Computed values

Calculations on CrKCs$_{2}$Br$_{6}$ (Fm-3m) with PBEsol+DMFT yield a largest long-lived d-shell local moment in the paramagnetic state of 3.122 μB and a largest instantaneous d-shell magnetic moment of 3.296 μB.

Calculations on neutral V$_{O}$ (next to 3 Li, 1 Mg and 2 Ru) in RuMgLi$_{2}$O$_{4}$ (P2/m) (32-atom cell) with PBEsol+DMFT yield a largest long-lived d-shell local moment in the paramagnetic state of 1.715 μB and a largest instantaneous d-shell magnetic moment of 2.117 μB.

With PBEsol+DMFT, we obtain for a neutral S vacancy (site 3 of 3) in La3CrAlS7 (P63) (24-atom cell) a largest long-lived d-shell local moment in the paramagnetic state of 3.944 μB and a largest instantaneous d-shell magnetic moment of 4.052 μB.

Calculations on Pd$_{2}$Te(001) (I4/mmm) (4.1 Å film) with PBEsol+DMFT yield a largest long-lived d-shell local moment in the paramagnetic state of 0.022 μB, a largest instantaneous d-shell magnetic moment of 0.635 μB and a quasiparticle mass enhancement 1/Z of 1.044.

Calculations on Al$_{Si}$ (site 2 of 3) in Pt$_{3}$VLa$_{2}$Si$_{4}$ (P-4m2) (1 in 16) with PBEsol+DMFT yield a largest long-lived d-shell local moment in the paramagnetic state of 1.579 μB and a largest instantaneous d-shell magnetic moment of 2.428 μB.

With PBEsol+DMFT, we obtain for Ag$_{2}$Nb (P6/mmm) a largest long-lived d-shell local moment in the paramagnetic state of 0.147 μB, a largest instantaneous d-shell magnetic moment of 1.806 μB and a quasiparticle mass enhancement 1/Z of 1.154.

With PBEsol+DMFT, we obtain for a neutral Zr vacancy in Zr2CoPt3Si4 (P-4m2) (40-atom cell) a largest long-lived d-shell local moment in the paramagnetic state of 0.132 μB and a largest instantaneous d-shell magnetic moment of 1.393 μB.

Calculations on H$_{O}$ (next to 1 Ni and 2 W) in monoclinic nickel tungstate (12.5% H) with PBEsol+DMFT (remark: not the ground state) yield a largest long-lived d-shell local moment in the paramagnetic state of 1.816 μB and a largest instantaneous d-shell magnetic moment of 1.879 μB.

Calculations on Co substituting for V in alpha-Sr2VO4 (I4/mmm) (1 in 5) with PBEsol+DMFT yield a largest long-lived d-shell local moment in the paramagnetic state of 2.720 μB and a largest instantaneous d-shell magnetic moment of 2.776 μB.

Calculations on Y2CuCo3Ge4 (P-4m2) with PBEsol+DMFT yield a largest long-lived d-shell local moment in the paramagnetic state of 0.526 μB and a largest instantaneous d-shell magnetic moment of 1.483 μB.

With PBEsol+DMFT, we obtain for Al$_{2}$Ir$_{3}$Mn (P4/mmm) a largest long-lived d-shell local moment in the paramagnetic state of 3.763 μB and a largest instantaneous d-shell magnetic moment of 3.898 μB.

With PBEsol+DMFT, we obtain for MnN (manganese mononitride) (I4/m) a largest long-lived d-shell local moment in the paramagnetic state of 0.474 μB, a largest instantaneous d-shell magnetic moment of 2.052 μB and a quasiparticle mass enhancement 1/Z of 1.608.

Calculations on Al$_{Co}$ in fct PtCo (1 in 16) with PBEsol+DMFT yield a largest long-lived d-shell local moment in the paramagnetic state of 1.538 μB and a largest instantaneous d-shell magnetic moment of 1.877 μB.

Calculations on neutral Cr$_{W}$ in WTiCrN$_{3}$ (P3m1) (24-atom cell) with PBEsol+DMFT (remark: doubtful: the result may owe much to the strain of another method's geometry) yield a largest long-lived d-shell local moment in the paramagnetic state of 1.404 μB and a largest instantaneous d-shell magnetic moment of 2.370 μB.

Calculations on Ni$_{4}$Co$_{5}$Mn (Pmmm) with PBEsol+DMFT yield a largest long-lived d-shell local moment in the paramagnetic state of 1.295 μB, a largest instantaneous d-shell magnetic moment of 2.430 μB and a quasiparticle mass enhancement 1/Z of 2.318.

With PBEsol+DMFT, we obtain for Zr2Co3Si4 (P21/c) a largest long-lived d-shell local moment in the paramagnetic state of 0.115 μB and a largest instantaneous d-shell magnetic moment of 1.357 μB.